r²SCAN+rVV10 predicts that Na2LaBiTe4 in P2/m has an electron effective mass of 0.27 m0. r²SCAN gives LaPd2Ag in R-3m a ΔEf of -0.57 eV per atom. r²SCAN predicts that MgNbPd6 in P4/mmm has a Bader partial charge averaged over Mg sites of 1.60 e, a Bader partial charge averaged over Nb sites of 1.55 e and a Bader partial charge averaged over Pd sites of -0.53 e. r²SCAN gives Ti2TcRu in Fm-3m an interband part of Im ε(ω) at a photon energy of 3 eV of 32 and an interband part of Im ε(ω) at a photon energy of 5 eV of 15. r²SCAN+rVV10 gives TlBrF2 in C2/m a ΔEf of -1.51 eV per atom. r²SCAN+U+rVV10 predicts that KBaFe2Br8 in P1 has a calculated energy band gap of 1.18 eV. r²SCAN predicts that TaVPt2 in Cmmm has a Ta 5d orbital occupancy per atom of 4.0, an EF-referenced center of mass of the occupied Ta 5d partial DOS of -3.01 eV, a V 3d orbital occupancy per atom of 3.8, an EF-referenced center of mass of the occupied V 3d partial DOS of -1.74 eV, a Pt 5d orbital occupancy per atom of 8.8 and an EF-referenced center of mass of the occupied Pt 5d partial DOS of -4.35 eV. r²SCAN shifted to the HSE06 gap predicts that Ta2CoIrSn2 in Pm has a static index of refraction (electronic only) of 4.17, a clamped-ion dielectric permittivity ε(∞) of 17.4, a refractive index n (λ = 589 nm) of 5.59, a static electronic birefringence of 0.025, an optical birefringence at 589 nm of 0.138 and an energy at which direct absorption first reaches 1 per micrometre of 1.90 eV. r²SCAN+rVV10 gives Pb2CuO2Cl2 in I4/mmm an electron effective mass for density of states calculations of 2.8 m0, a Nc at 300 K of 1.2e+20 cm^-3, an energy of the next same-spin conduction band above the lowest conduction band of 2.42 eV, an effective mass of a hole (m*h) of 0.70 m0, a DOS effective mass m*_DOS (holes) of 2.9 m0 and an effective density of states in the valence band at 300 K of 1.2e+20 cm^-3. r²SCAN with spin–orbit coupling gives CdS in Pm-3n a valence-band spin-orbit splitting ΔSO of 0.050 eV, a valence-band spin splitting Δv of 0.00 meV, a spin-splitting coefficient αVB of 0.00 eV Å, a SOC-induced conduction-band spin splitting of 0.00 meV and a SOC-induced spin-splitting parameter α (conduction band) of 0.00 eV Å. r²SCAN with spin–orbit coupling predicts that SnBSe3 in P1 has a valence-band spin splitting Δv of 25 meV, a spin-splitting coefficient αVB of 0.37 eV Å and a SOC-induced conduction-band spin splitting of 40 meV. r²SCAN+U predicts that Ba3NiRu2O9 in P-3m1 has a V/N of 13.0 Å^3/atom.